Calculated properties

Formula & System & Theory & Remark & Electron energy at the peak of the ionisation cross section [eV] \\
\hline
gaseous GeFCl3 & name: trichlorofluorogermane & binary-encounter-Bethe (BEB) theory on G0W0 levels//ωB97X-D3(BJ) & not checked against measurements & 76 \\
gaseous Si(tBu)F2 & name: (tert-butyl)difluorosilicon & binary-encounter-Bethe (BEB) theory on G0W0 levels//ωB97X-D3(BJ) & not checked against measurements & 81 \\
gaseous BiF3 & name: bismuth trifluoride & binary-encounter-Bethe (BEB) theory on G0W0 levels//ωB97X-D3(BJ) & not checked against measurements & 101 \\
gaseous InMe2Ph & name: dimethyl(phenyl)indium & binary-encounter-Bethe (BEB) theory on G0W0 levels//ωB97X-D3(BJ) & not checked against measurements & 71 \\
gaseous SiCl3(OPh) & name: trichloro(phenoxy)silane & binary-encounter-Bethe (BEB) theory on G0W0 levels//ωB97X-D3(BJ) & not checked against measurements & 73 \\
gaseous InCl(OMe) & name: chloro(methoxo)indium & binary-encounter-Bethe (BEB) theory on G0W0 levels//ωB97X-D3(BJ) & not checked against measurements & 76 \\
gaseous TeBr3 & name: tellurium tribromide & binary-encounter-Bethe (BEB) theory on G0W0 levels//ωB97X-D3(BJ) & not checked against measurements & 58 \\
gaseous GaMe(NCO) & name: (isocyanato)(methyl)gallium & binary-encounter-Bethe (BEB) theory on G0W0 levels//ωB97X-D3(BJ) & not checked against measurements & 82 \\